Simulation summary

[DFT (PBEsol)] InGa2BP4 in R3m, +1% biaxial strain in the (0001) plane: elastic strain energy = 2.081 meV per atom, average in-plane stress (tensile positive) = 1.715 GPa
[r2SCAN meta-GGA] ordered In0.5Al0.5N in Pmn21, +1.6% uniaxial strain along [010], other dimensions held: elastic strain energy = 3.093 meV per atom, uniaxial stress (tension positive) = 5.099 GPa
[r2SCAN meta-GGA] Ga2AlP3 in I-4m2, +0.75% biaxial strain in the (001) plane: elastic strain energy = 0.913 meV per atom, average in-plane stress (tensile positive) = 1.040 GPa
[WC] Fe1 Sb1 V1 in F-43m, +1% uniaxial strain along [001]: elastic strain energy = 1.100 meV per atom, uniaxial stress (tension positive) = 2.344 GPa
[PET-OMat-S (machine-learned potential)] Cd1 Mg4 S4 Se1 in I-4m2, -1.5% biaxial strain in the (110) plane: elastic strain energy = 1.782 meV per atom, average in-plane stress (tensile positive) = -0.791 GPa
[GFN1-xTB (tight binding)] Be3 Se1 Te3 Zn1 in Pm, -2% biaxial strain in the (100) plane: elastic strain energy = 10.12 meV per atom, average in-plane stress (tensile positive) = -3.756 GPa
[r²SCAN+rVV10] HfSnPtSe6 in R3, +2.4% biaxial strain in the (0001) plane: elastic strain energy = 10.34 meV per atom, average in-plane stress (tensile positive) = 2.714 GPa
[PET-MAD-S 1.6+D3(BJ) (machine-learned potential)] 4H-SnS2, +2% biaxial strain in the (0001) plane: elastic strain energy = 9.114 meV per atom, average in-plane stress (tensile positive) = 3.099 GPa
[SCAN+rVV10] Ge2 Si3 Sn1 in P3m1, -0.8% uniaxial strain along [0001]: elastic strain energy = 0.709 meV per atom, uniaxial stress (tension positive) = -1.207 GPa
[DFT (PBEsol)] Al4 As3 N1 in Amm2, +1.5% biaxial strain in the (001) plane, other dimensions held: elastic strain energy = 4.686 meV per atom, average in-plane stress (tensile positive) = 2.539 GPa
[DFT (PBEsol)] Ga2AlBN4 in P-42m, -0.75% biaxial strain in the (001) plane: elastic strain energy = 1.247 meV per atom, average in-plane stress (tensile positive) = -2.696 GPa
[r2SCAN meta-GGA] N3 W1 Y1 in R3c, -2% uniaxial strain along [11-20]: elastic strain energy = 2.512 meV per atom, uniaxial stress (tension positive) = -3.807 GPa
[r²SCAN+rVV10] B1 Se1 in R-3m, +2% biaxial strain in the (0001) plane, other dimensions held: elastic strain energy = 11.06 meV per atom, average in-plane stress (tensile positive) = 5.296 GPa
[SevenNet-0 (machine-learned potential)] L12 VPd3, +0.8% biaxial strain in the (111) plane (remark: not the ground state): elastic strain energy = 1.669 meV per atom, average in-plane stress (tensile positive) = 2.203 GPa
[r²SCAN+D3(BJ)] Ca4AsSbO in I4mm, +1.6% biaxial strain in the (100) plane: elastic strain energy = 4.511 meV per atom, average in-plane stress (tensile positive) = 1.833 GPa
[rVV10] InAlGa2TeSe3 in Cm, -0.8% biaxial strain in the (100) plane: elastic strain energy = 0.932 meV per atom, average in-plane stress (tensile positive) = -0.661 GPa
[r2SCAN meta-GGA] monoclinic Cu2GeS3 in Cc, -0.75% biaxial strain in the (001) plane: elastic strain energy = 1.100 meV per atom, average in-plane stress (tensile positive) = -1.298 GPa
[PET-OMat-S (machine-learned potential)] H1 Li1 Se1 in Cc, -0.8% uniaxial strain along [001]: elastic strain energy = 0.052 meV per atom, uniaxial stress (tension positive) = -0.188 GPa
[DFT (PBEsol)] Ag1 Ga1 Se2 in P-4m2, +0.8% uniaxial strain along [110]: elastic strain energy = 0.117 meV per atom, uniaxial stress (tension positive) = 0.223 GPa
[DFT (PBEsol)] stannite-type Cu2CdSnSe4, +4.5% uniaxial strain along [001]: elastic strain energy = 5.742 meV per atom, uniaxial stress (tension positive) = 1.801 GPa
[DFT (PBEsol)] HfGeO4 in Cmmm, +3% biaxial strain in the (001) plane: elastic strain energy = 21.93 meV per atom, average in-plane stress (tensile positive) = 10.43 GPa
[DFT (PBEsol)] BaTa2O6 in P-31m, +1.6% biaxial strain in the (0001) plane, other dimensions held: elastic strain energy = 7.542 meV per atom, average in-plane stress (tensile positive) = 5.117 GPa
[DFT (PBEsol)] K3RbGe2As4 in Cm, -1% uniaxial strain along [100]: elastic strain energy = 0.294 meV per atom, uniaxial stress (tension positive) = -0.304 GPa
[DFT (PBEsol)] In1 O3 Y1 in Pnma, +0.8% biaxial strain in the (010) plane: elastic strain energy = 1.173 meV per atom, average in-plane stress (tensile positive) = 1.810 GPa
[DFT (PBEsol)] Ga1 In1 S1 Te1 in Pm, -1% biaxial strain in the (001) plane: elastic strain energy = 0.755 meV per atom, average in-plane stress (tensile positive) = -0.477 GPa
[r²SCAN+D3(BJ)] ZnTe in F-43m, +4.5% shear strain between [110] and [001]: elastic strain energy = 6.214 meV per atom, shear stress τ = 1.596 GPa
[PET-OMAD-S (machine-learned potential)] L12 Ag3In, -1% uniaxial strain along [111]: elastic strain energy = 0.478 meV per atom, uniaxial stress (tension positive) = -0.841 GPa
[GFN1-xTB (tight binding)] zinc-blende GaAs in F-43m, +2.4% uniaxial strain along [111]: elastic strain energy = 3.823 meV per atom, uniaxial stress (tension positive) = 2.119 GPa
[rVV10] Pt1 S6 Zr2 in P-3m1, +3% uniaxial strain along [1-100], other dimensions held: elastic strain energy = 8.605 meV per atom, uniaxial stress (tension positive) = 4.131 GPa
[DFT (PBEsol)] Al1 Lu1 O6 Y2 in R-3, +1% biaxial strain in the (10-10) plane: elastic strain energy = 2.038 meV per atom, average in-plane stress (tensile positive) = 2.692 GPa
[DFT (PBEsol)] Al3 Ga2 In1 Sb6 in P3m1, +1% biaxial strain in the (11-20) plane: elastic strain energy = 1.704 meV per atom, average in-plane stress (tensile positive) = 0.900 GPa
[MACE-MPA-0 (machine-learned potential)] pyrochlore Lu2V2O7 in Fd-3m, +2.4% uniaxial strain along [110]: elastic strain energy = 4.223 meV per atom, uniaxial stress (tension positive) = 4.984 GPa